| compound | case | theory | remark | isotropic hyperfine parameter a(⁶⁹Ga) [MHz] | axial hyperfine coupling constant b of ⁶⁹Ga (with A∥ = a + 2b) [MHz] |
|---|---|---|---|---|---|
| wurtzite GaN | cadmium–silicon defect pair (Cd_Ga–Si_Ga), charge +1, spin 1/2, about C1 symmetry, nucleus: Ga with 4 N at 1.93 to 1.95 Å, 1.95 Å from the atom with the most spin, the lower in isotropic coupling's size of 2 such | PBEsol on HSE06 geometries | the isotropic part lacks core polarization | -45.2 | 1.99 |